First-principles data

* Ti2ZnN in Cmcm: r2SCAN+rVV10 width of the hyperbolic range of photon energy 0.00 eV, chroma C* 3, lightness L* 78, redness a* -1, yellowness b* 3, least plasma energy over polarisations 2.49 eV
* BaPd2Sn in Pnma: r²SCAN width of the hyperbolic range of photon energy 0.00 eV, chroma C* 6, lightness L* 76.6, redness a* -3, yellowness b* 5, least plasma energy over polarisations 2.50 eV
* Nb5Rh in Cmmm: r²SCAN width of the hyperbolic range of photon energy 0.00 eV, chroma C* 7, lightness L* 85, redness a* 1, yellowness b* 7, least plasma energy over polarisations 5.50 eV
* ScAgIn2 in P4/mmm: r²SCAN width of the hyperbolic range of photon energy 0.00 eV, chroma C* 7, lightness L* 80, redness a* -2, yellowness b* 6, least plasma energy over polarisations 5.48 eV
* Ni2MnTe3 in P6_3/mmc: r2SCAN+rVV10 width of the hyperbolic range of photon energy 0.00 eV, chroma C* 9, lightness L* 75, redness a* 2, yellowness b* 9, least plasma energy over polarisations 1.85 eV
* La4IrSe3 in R-3m: r2SCAN+rVV10 width of the hyperbolic range of photon energy 0.00 eV, chroma C* 12, lightness L* 55, redness a* -6, yellowness b* -10, least plasma energy over polarisations 2.99 eV
* TaMo5 in C2/m: r2SCAN+rVV10 width of the hyperbolic range of photon energy 0.00 eV, chroma C* 2, lightness L* 81, redness a* 2, yellowness b* -1, least plasma energy over polarisations 7.16 eV
* CuAl2-type Zr2Ni: r²SCAN width of the hyperbolic range of photon energy 0.00 eV, chroma C* 8, lightness L* 82.7, redness a* -1, yellowness b* 8, least plasma energy over polarisations 2.72 eV